crystal, symmetry, case, theory, substitution energy E_sub [eV]
rhombohedral Ca2NCl, R-3m, "Ge(N) defect, substituted fraction x = 1/7", MACE-MPA-0+D3(BJ) (machine-learned potential), 3.4